First-principles data

Calculations on a neutral Ga atom on Al's site in H-covered AlN(0001) (H on three top atoms in four, 1.00 nm² cell) with rev-vdW-DF2//r²SCAN+rVV10 (remark: r2SCAN+rVV10 missed its lab check) yield a segregation energy from the fifth atomic layer to the top atomic layer (a covered site) (negative if favourable) of -0.63 eV, a segregation energy from the fifth atomic layer to the top atomic layer (a threefold site) (negative if favourable) of -0.3 eV and a segregation energy from the fifth atomic layer to the third atomic layer (negative if favourable) of 0.00 eV.
With RPBE//r²SCAN+rVV10, we obtain for a neutral Ge atom on Ga's site in H-terminated GaN(0001) (H coverage of 3/4 monolayer, surface supercell of 1.05 nm²) (remark: r2SCAN+rVV10 missed its lab check; the polar slab has an unscreened field; the reference has a trapped carrier, so it depends on that one's depth) a segregation energy from the fifth atomic layer to the top atomic layer (a covered site) (negative if favourable) of -0.75 eV, a segregation energy from the fifth atomic layer to the top atomic layer (a threefold site) (negative if favourable) of -0.88 eV and a segregation energy from the fifth atomic layer to the third atomic layer (negative if favourable) of -0.35 eV.
Calculations on a neutral Sc atom on Al's site in H-passivated AlN(0001) (2×2) surface with N adatoms (periodic surface cell, 1.00 nm²) with HSE06-D3(BJ)//r²SCAN+rVV10 (remark: r2SCAN+rVV10 missed its lab check) yield a segregation energy from the fifth atomic layer to the top atomic layer (a covered site) (negative if favourable) of 0.37 eV, a segregation energy from the fifth atomic layer to the top atomic layer (a site that bears an adatom) (negative if favourable) of -1.09 eV and a segregation energy from the fifth atomic layer to the third atomic layer (negative if favourable) of -0.89 eV.
With ωB97M-V//r²SCAN+rVV10, we obtain for a neutral In atom on Ga's site in H-terminated GaN(0001) (H coverage of 3/4 monolayer, surface supercell of 1.05 nm²) (remark: r2SCAN+rVV10 missed its lab check) a segregation energy from the fifth atomic layer to the top atomic layer (a covered site) (negative if favourable) of -0.45 eV, a segregation energy from the fifth atomic layer to the top atomic layer (a threefold site) (negative if favourable) of -0.15 eV and a segregation energy from the fifth atomic layer to the third atomic layer (negative if favourable) of 0.01 eV.
With rev-vdW-DF2//r²SCAN+rVV10, we obtain for a neutral C atom on N's site in H-terminated GaN(000-1) (H coverage of 3/4 monolayer, surface supercell of 1.05 nm²) (remark: r2SCAN+rVV10 missed its lab check; the polar slab has an unscreened field) a segregation energy from the fifth atomic layer to the top atomic layer (a covered site) (negative if favourable) of -0.35 eV, a segregation energy from the fifth atomic layer to the top atomic layer (a threefold site) (negative if favourable) of -0.48 eV and a segregation energy from the fifth atomic layer to the third atomic layer (negative if favourable) of -0.18 eV.
Calculations on a neutral B atom on Ga's site in H-terminated GaN(0001) (H coverage of 3/4 monolayer, surface supercell of 1.05 nm²) with RPBE//r²SCAN+rVV10 (remark: r2SCAN+rVV10 missed its lab check) yield a segregation energy from the fifth atomic layer to the top atomic layer (a covered site) (negative if favourable) of -0.51 eV, a segregation energy from the fifth atomic layer to the top atomic layer (a threefold site) (negative if favourable) of -1.10 eV and a segregation energy from the fifth atomic layer to the third atomic layer (negative if favourable) of -0.22 eV.
Calculations on a neutral Y atom on Ga's site in H-passivated GaN(0001) (2×2) surface with N adatoms (periodic surface cell, 1.05 nm²) with HSE06-D3(BJ)//r²SCAN+rVV10 (remark: r2SCAN+rVV10 missed its lab check) yield a segregation energy from the fifth atomic layer to the top atomic layer (a covered site) (negative if favourable) of 0.48 eV, a segregation energy from the fifth atomic layer to the top atomic layer (a site that bears an adatom) (negative if favourable) of -1.55 eV and a segregation energy from the fifth atomic layer to the third atomic layer (negative if favourable) of -1.31 eV.
Calculations on a neutral Mg atom on Ga's site in H-covered GaN(0001) (H on three top atoms in four, 1.05 nm² cell) with RPBE//r²SCAN+rVV10 (remark: r2SCAN+rVV10 missed its lab check; includes a rearrangement of the surface; other bonds change too; the polar slab has an unscreened field) yield a segregation energy from the fifth atomic layer to the top atomic layer (a covered site) (negative if favourable) of -0.52 eV.